MgAlGaHfO$_{6}$ in No. 146 was studied in r²SCAN-L (remark: doubtful), where its hole conductivity effective mass (directional harmonic mean) equals 2.940 mₑ.

Sr$_{4}$PSbICl in No. 10 was studied in DFT-r2SCAN (remark: doubtful), where its hole conductivity effective mass (directional harmonic mean) equals 0.613 mₑ.

AgCuAl$_{2}$Te$_{4}$ in No. 121 was studied in SOGGA, where its hole conductivity effective mass (directional harmonic mean) equals 0.207 mₑ, its Voigt–Reuss–Hill shear modulus equals 20.02 GPa, its isotropic Young's modulus in the Voigt–Reuss–Hill (VRH) scheme equals 53.69 GPa, its elastic constant C$_{11}$ equals 72.96 GPa, its elastic constant C$_{12}$ equals 48.83 GPa and its elastic constant C$_{13}$ equals 47.23 GPa.

Li$_{2}$RaGeSe$_{4}$ in No. 121 was studied in MS0, where its hole conductivity effective mass (directional harmonic mean) equals 0.879 mₑ.

Within r²SCAN+rVV10, SrGe$_{2}$I$_{6}$ in No. 12 (remark: doubtful) is found to have a hole conductivity effective mass (directional harmonic mean) of 1.137 mₑ.

ordered Mg$_{0.25}$Zn$_{0.5}$Hg$_{0.25}$Se$_{0.25}$Te$_{0.75}$ in No. 6 was studied in GAM, where its hole conductivity effective mass (directional harmonic mean) equals 0.523 mₑ, its Voigt–Reuss–Hill shear modulus equals 16.88 GPa, its isotropic Young's modulus in the Voigt–Reuss–Hill (VRH) scheme equals 43.30 GPa, its largest normal-mode wavenumber at the simulation cell's Brillouin-zone center equals 235.8 cm^-1, its alloy formation enthalpy from the Pmm2 parent compounds MgZn$_{3}$SeTe$_{3}$ and MgHg$_{3}$SeTe$_{3}$ equals 4.753 meV/atom and its Poisson's ratio (Voigt–Reuss–Hill average) equals 0.283.

Within DFT-HSE06, Sc$_{5}$CuSe$_{2}$S$_{6}$ in No. 160 is found to have a hole conductivity effective mass (directional harmonic mean) of 0.799 mₑ and an alloy formation enthalpy from the F$\bar{4}$3m parent compounds Sc$_{5}$CuS$_{8}$ and Sc$_{5}$CuSe$_{8}$ of 4.417 meV/atom.

Within rVV10, Ge4SSe2Te in Pm is found to have a hole conductivity effective mass (directional harmonic mean) of 0.527 mₑ, a Voigt–Reuss–Hill shear modulus of 13.78 GPa, an isotropic Young's modulus in the Voigt–Reuss–Hill (VRH) scheme of 35.45 GPa and a Poisson's ratio (Voigt–Reuss–Hill average) of 0.286.

A 2D sheet of ZrPt$_{2}$S$_{2}$Se$_{4}$ in No. 8 (4 layers) was studied in optB88-vdW, where its hole conductivity effective mass (directional harmonic mean) equals 2.403 mₑ.

KInAs in P-1 was studied in DFT-PBEsol (remark: doubtful: it relaxed to a cell whose proportions differ from the given one's by over 8%), where its hole conductivity effective mass (directional harmonic mean) equals 0.735 mₑ.

BaGeAs$_{2}$ in No. 122 was studied in r²SCAN+D3(BJ)-ATM, where its hole conductivity effective mass (directional harmonic mean) equals 0.273 mₑ.

Within DFT-HSE06, thallium hexafluoroantimonate in No. 12 (remark: doubtful) is found to have a hole conductivity effective mass (directional harmonic mean) of 2.287 mₑ.

Within AM05, magnesium selenide in No. 8 is found to have a hole conductivity effective mass (directional harmonic mean) of 0.566 mₑ.

A 2D sheet of Ge$_{3}$AsP$_{2}$ in No. 12 (1 layer) was studied in DFT (LDA), where its hole conductivity effective mass (directional harmonic mean) equals 1.175 mₑ.

Within optB86b-vdW, a 2D sheet of Y$_{2}$CI$_{2}$ in No. 164 (2 layers) is found to have a hole conductivity effective mass (directional harmonic mean) of 0.345 mₑ.

V$_{2}$MnBr$_{6}$ in No. 12 was studied in DFT-HSE06 (remark: not the ground state; doubtful), where its hole conductivity effective mass (directional harmonic mean) equals 9.077 mₑ.

A sheet of Ca2CdI6 in P-31m (1 layer) was studied in rVV10, where its hole conductivity effective mass (directional harmonic mean) equals 0.669 mₑ.

Ta$_{2}$SbO$_{7}$F in No. 65 was studied in DFT-HSE06 (remark: doubtful), where its hole conductivity effective mass (directional harmonic mean) equals 2.054 mₑ.

Within vdW-DF3-opt2, Sc2AlB3N6 in P31m is found to have a hole conductivity effective mass (directional harmonic mean) of 1.364 mₑ.

Within DFT-r2SCAN, SnGe3S2Se2 in R3m (remark: doubtful: the gap is so narrow that the bands may be inverted) is found to have a hole conductivity effective mass (directional harmonic mean) of 0.338 mₑ.

A 2D sheet of ordered HfS$_{0.5}$Se$_{1.5}$ in No. 31 (1 layer) was studied in GLLB-SC, where its hole conductivity effective mass (directional harmonic mean) equals 0.227 mₑ.

Sb$_{4}$Te$_{3}$SeBr$_{4}$ in No. 156 was studied in DFT-r2SCAN, where its hole conductivity effective mass (directional harmonic mean) equals 0.850 mₑ.

ordered Hf$_{0.25}$Zr$_{0.25}$Ti$_{0.5}$O$_{2}$ in No. 3 was studied in DFT-PBEsol, where its hole conductivity effective mass (directional harmonic mean) equals 1.485 mₑ.

A 2D sheet of ordered Hf$_{0.75}$Ti$_{0.25}$SSe in No. 8 (2 layers) was studied in r²SCAN+rVV10, where its hole conductivity effective mass (directional harmonic mean) equals 0.198 mₑ.

Within DFT (LDA), KGaH$_{2}$ in No. 63 (remark: doubtful) is found to have a hole conductivity effective mass (directional harmonic mean) of 0.290 mₑ.

AgP$_{3}$O$_{8}$ in No. 12 was studied in HISS (remark: doubtful), where its hole conductivity effective mass (directional harmonic mean) equals 5.178 mₑ.

ordered CuIn$_{0.25}$Ga$_{0.25}$Al$_{0.5}$S$_{2}$ in No. 38 was studied in DFT-PBEsol, where its hole conductivity effective mass (directional harmonic mean) equals 0.412 mₑ, its median energy of optical transitions equals 5.126 eV and its alloy formation enthalpy from the I$\bar{4}$2m parent compounds Cu$_{2}$InAlS$_{4}$ and Cu$_{2}$GaAlS$_{4}$ equals 4.650 meV/atom.

Within rVV10, a 2D sheet of In$_{2}$SiS$_{2}$Se in No. 2 (1 layer) (remark: doubtful) is found to have a hole conductivity effective mass (directional harmonic mean) of 2.375 mₑ.

A 2D sheet of YSI in No. 59 (1 layer) was studied in r²SCAN+D3(BJ), where its hole conductivity effective mass (directional harmonic mean) equals 0.474 mₑ.

rubidium lithium molybdate in No. 173 was studied in TASK (remark: doubtful), where its hole conductivity effective mass (directional harmonic mean) equals 5.806 mₑ.

CdZn2S2Te in P3m1 was studied in WC, where its hole conductivity effective mass (directional harmonic mean) equals 0.209 mₑ.

Cs3AlGa2Bi3H3 in R3 was studied in HISS+SOC (remark: doubtful: the gap is so narrow that the bands may be inverted), where its hole conductivity effective mass (directional harmonic mean) equals 0.039 mₑ.